DFT results

crystal  space group  case  theory  remark  result
orthorhombic Co4La2SiGeN2  Amm2, orthorhombic  -  HSEsol  -  computed band gap 0.00 eV
tetragonal Rh3TaTi2  P4/mmm, tetragonal  (110)-oriented surface, thickness t = 6.2 Å  r2SCAN meta-GGA  -  mean distance to the nearest neighbour 2.618 Å; distance between the film's outermost nuclei 4.561 Å; shortest distance between two atoms 2.542 Å
monoclinic CrNa2F4  P21/c, monoclinic  (010)-oriented surface, thickness t = 14.0 Å  r2SCAN meta-GGA  -  electron affinity 0.99 eV
trigonal NbSc9Ge6  P-31m, trigonal  distant dopant pair  r2SCAN+SOC  doubtful: the average over energy may be far from the value at the Fermi level itself, and can even change the other way  density of states within about 0.4 eV of the Fermi level 0.625 states/eV per atom
spinel dimagnesium silicate  -  Rh incorporated on the Mg sublattice (Rh_{Mg}), site fraction 1/8  DFT-LDA  doubtful: the moment doesn't fit the electron count, so bands are partly filled on this k-mesh  net spin moment of the cell 0.874 μB; largest spin moment on one atom 0.633 μB
tetragonal Pd2NpGe2  I4/mmm, tetragonal  (100)-oriented surface, thickness t = 6.2 Å  DFT-LDA  -  magnetic moment 0.85 μB/atom
tetragonal SnZnAu2Sr  I-4m2, tetragonal  Al incorporated on the Zn sublattice (Al_{Zn}), site fraction 1/5  vdW-DF2  doubtful: it includes the strain energy of another functional's geometry  substitution energy -0.18 eV
ZnMg2Si  -  (010) slab, roughly 8 angstroms thick, using the ordered phase's crystallographic axes, outermost magnesium atoms replaced by cadmium  r2SCAN meta-GGA  -  density of states within about 0.2 eV of the Fermi level 0.408 states/eV per atom
orthorhombic Nb3Sc6Li2NaN12  Fmm2, orthorhombic  -  r2SCAN meta-GGA  -  energy of mixing from LiSc2NbN4 and NaSc2NbN4 in the Fmm2 structure -0.067 meV/atom
A15 InNb3  -  Ga incorporated on the In sublattice (Ga_{In}), site fraction 1/8  r2SCAN meta-GGA  -  density of states within about 0.4 eV of the Fermi level 1.227 states/eV per atom
orthorhombic InCuAg3  Pnma, orthorhombic  -  GGA-PBEsol  -  volume 16.5 Å³/atom
chalcopyrite SnCdSb2  -  -  MACE-MPA-0 (machine-learned potential)  -  elastic constant C44 15.66 GPa; Poisson's ratio (Hill average) 0.368; longitudinal speed of sound in a polycrystal 3.175 km/s; transverse speed of sound in a polycrystal 1.452 km/s; elastic Debye temperature 147.7 K